First-principles data

[PBEsol] BaTiO3 (perovskite, 8 f.u. cell, 1 Sc in place of Ti, 1 F in place of O), lowest arrangement found, stress-free, space group Cm (remark: not checked against measurements): lowest optical phonon frequency at q = 0 (40-atom cell, no non-analytic correction) = 93 cm⁻¹, highest optic-mode wavenumber at the Brillouin-zone centre (cell of 40 atoms, LO–TO splitting omitted) = 783 cm⁻¹